First-principles data

Formula	Space group	Case	Method	Remark	Result
amorphous In-Ga-Zn oxide (In:Ga:Zn = 1:4:1)	-	In atom (bonded to 6 O; 2.67 Å from the defect) at interstitial H (charge +1; as a hydroxyl; nearest metals Ga at 2.3 Å, Ga at 2.6 Å, In at 2.7 Å, Zn at 3.0 Å and Ga at 3.2 Å)	DFT-r2SCAN	such values missed their lab check, which had only other elements; a learned potential made the glass	¹¹⁵In quadrupole coupling C_Q (eQV_zz/h) 157 MHz; η (EFG) 0.74
monoclinic hafnium(IV) oxide	-	In incorporated on the Hf sublattice complexed with Al incorporated on the Hf sublattice (In_{Hf}–Al_{Hf}), charge -1, spin 1/2, about C1 symmetry, nucleus: In with 6 O at 2.09 to 2.37 Å, part of the defect, 2.66 Å from the atom with the most spin	DFT-HSE06	this charge is never the stable one	NQCC of ¹¹⁵In 290 MHz; quadrupole asymmetry parameter 0.46; N↑ − N↓ in the atom's Voronoi cell 0.005 electrons; s-orbital spin population in the atom's PAW sphere -0.002 electrons; net p-electron spin within the atom's projector augmented-wave sphere 0.001 electrons; d-orbital spin population in the atom's PAW sphere 0.003 electrons
SiHCl3* → SiCl3* + H* on NiSi(111) (Ni/Si-terminated) with 1.9 nm⁻² of preadsorbed acetylacetonate	-	1.54 nm² cell, acac: acetylacetonate	rev-vdW-DF2	this method missed its lab check on clean surfaces' barriers	energy barrier for the surface reaction from the adsorbed initial state 0.42 eV; apparent activation barrier, referenced to the gas-phase reactant -0.06 eV
HfZrO4	Pc	Sc on Hf's site next to Ta on Hf's site, polar orthorhombic phase, Hf and Zr in alternate (001) planes, charge +1, spin 1/2, about C1 symmetry, nucleus: O with 1 Sc at 2.16 Å, 1 Hf at 2.25 Å and 1 Zr at 2.27 Å, with the most spin	DFT-HSE06	-	principal component of A(¹⁷O) with the smallest absolute value 74.2 MHz; intermediate-magnitude principal value of the ¹⁷O hyperfine tensor 75.5 MHz; principal component of A(¹⁷O) with the largest absolute value -288 MHz; core spin-polarisation contribution to A_iso(¹⁷O) 103 MHz